Calculated properties

PtNiGe<sub>2</sub> (space group Pmc2<sub>1</sub>), ε_[001] = +1%, uniaxial / DFT-PBE / density of states N(E) averaged over approximately E<sub>F</sub> ± 0.2 eV: 0.303 states/eV per atom / E<sub>strained</sub> − E<sub>unstrained</sub>: 0.587 meV per atom / axial stress under uniaxial loading (tensile positive): 1.177 GPa
Mn<sub>2</sub>CoPd (space group P4/mmm) / DFT-PBEsol / density of states N(E) averaged over approximately E<sub>F</sub> ± 0.2 eV: 0.530 states/eV per atom / avg. Fermi velocity v<sub>F</sub>: 3.333 10⁵ m/s / highest spin magnetic moment among all atomic sites: 3.399 μ_B
CoFe (space group Cmmm) / DFT-PBE / density of states N(E) averaged over approximately E<sub>F</sub> ± 0.2 eV: 0.854 states/eV per atom / avg. Fermi velocity v<sub>F</sub>: 3.597 10⁵ m/s / near-E<sub>F</sub> spin polarization: -61.58 % / highest spin magnetic moment among all atomic sites: 2.540 μ_B [experiment: CoFe (ordered CsCl type, Pm-3m): ordered moment 3.05 μB (for Fe, approximate)]
AlB2-type VB<sub>2</sub> / PBE+SOC / density of states N(E) averaged over approximately E<sub>F</sub> ± 0.2 eV: 0.407 states/eV per atom / avg. Fermi velocity v<sub>F</sub>: 4.907 10⁵ m/s